DFT results

Crystal  Symmetry  Case  Method  CBM depth below vacuum [eV]
(11-20) rhombohedral Li4CdP2 surface  No. 166  slab thickness = 10.9 Å  HSE06@PBE  3.30